Simulation summary

monoclinic hafnium oxide (space group P21/c), calcium-on-hafnium substitution, net spin moment: 0 μB for charge 0, 1 μB for charge -1, metastable defect configuration for charge -1 by r2SCAN (remark: one charge is never the lowest (negative U); such values missed their lab check) => E_rel (q = -1, from the q = 0 geometry) 4.11 eV